First-principles data

crystal  space group  case  method  remark  result  experiment
triclinic KHg4InGa4Se6S6  P1  (1-10)-oriented surface, another termination  r2SCAN  -  surface formation energy 0.37 J m-2  -
trigonal NaLa2Th2B  P-3m1  -  r2SCAN  -  ΔHf 0.02 eV per atom  -
α-manganese(II) sulfate  -  -  r2SCAN+U  -  bulk modulus B0 68 GPa  -
Hf2Zr4SiBr12  P-1  (010) surface  r2SCAN+rVV10  -  surface formation energy 0.21 J m-2  -
RbSnBr3  Pnma  -  HSE06+D3  -  net spin moment 0.00 μB/atom  -
rhombohedral Ti2PSe2  R-3m  -  PBEsol  -  volume 18.4 A^3/atom  -
TiW7  P4/mmm  (312) surface  r2SCAN  -  surface formation energy 3.66 J m-2  -
rhombohedral Y2Bi12GeRuO24  R-3  -  r2SCAN  -  ΔHf -1.57 eV per atom  -
cubic potassium hexafluoromolybdate(III)  Ia-3  -  r2SCAN  the magnetic order is undecided  net spin moment 0.30 μB/atom  -
trigonal MgAl2Ge4As2Te2  P-3m1  -  HSE06  -  calculated band-gap energy 0.00 eV  -
GeTa2Te4  P21/c  -  r2SCAN+rVV10  -  ΔHf -0.43 eV per atom  -
orthorhombic Ti33Ge2Si13  F222  neutral titanium vacancy (VTi)  r2SCAN  -  change in net magnetic moment per vacancy 0.02 μ_B  -
tetragonal Hf5Ni21Pt5Te10  I4  -  r2SCAN  -  ΔHf -0.35 eV per atom  -
triclinic Sn2Nb5O12  P-1  -  r2SCAN  -  ΔHf -2.45 eV per atom  -
trigonal NaB3As  P-3m1  -  r2SCAN  -  bulk modulus B0 56 GPa  -
monoclinic Hf2MoC3  C2/m  (131)-oriented surface  r2SCAN  -  electron work function 3.50 eV  -
monoclinic KCuZrTeSe2  C2/m  -  r2SCAN  -  volume 26.9 A^3/atom  -
trigonal Cu3Te2Se  P-3m1  without spin polarization  r2SCAN  -  volume 22.8 A^3/atom  -
trigonal In2SbSe2  P-3m1  -  r2SCAN+rVV10  -  ΔHf -0.51 eV per atom  -
trigonal Pb4Zr9N6  P-3m1  -  r2SCAN  -  ΔHf -1.28 eV per atom  -
tetragonal Si6Se  I-4m2  -  r2SCAN+rVV10  -  theoretical density 2.78 g/cm³; decomposition energy ΔEd (compound minus competing phases) 35 meV atom⁻¹; crystal binding energy relative to isolated atoms 4.59 eV per atom  -
MgF2  P-31m  -  HSE06  -  calculated band-gap energy 9.47 eV  MgF2 (P42/mnm): band gap = 12.0 eV
monoclinic Mn2Pt2Cu3  C2/m  -  r2SCAN  -  highest magnetic moment on any atom 3.92 μ_B; spontaneous magnetization 0.00 T; magnitude of the spin polarization at the Fermi level 0.00 %; lowest energy among non-FM spin configurations, referenced to FM -51.3 meV per magnetic atom  -
tetragonal Ta13W6Pb  P4/mmm  -  r2SCAN+rVV10  -  volume 17.4 A^3/atom  -
AlAsSe  Pm  -  r2SCAN+rVV10  -  elastic shear modulus 15 GPa; E 39 GPa  -
hexagonal HfMoC2  P63/mmc  (10-12)-oriented surface  r2SCAN  -  electron work function 4.57 eV  -
orthorhombic AlPoI  Pnma  -  r2SCAN+rVV10  -  bulk modulus B0 18 GPa  -
monoclinic Tl3InZr2O10  P21/m  -  r2SCAN  -  net spin moment 0.00 μB/atom  -
orthorhombic Ti3Sn9O16  C222  -  r2SCAN+U  -  elastic shear modulus 19 GPa; E 51 GPa  -
InGa5Se4S2  Cm  -  r2SCAN+rVV10  -  theoretical density 4.76 g/cm³; decomposition energy ΔEd (compound minus competing phases) 30 meV atom⁻¹; crystal binding energy relative to isolated atoms 3.57 eV per atom  -
trigonal ScTi8O6  P-3m1  -  r2SCAN  -  calculated band-gap energy 0.00 eV  -
tetragonal Sm5Pt2Sb  I4/mcm  -  r2SCAN  -  ΔHf -1.07 eV per atom  -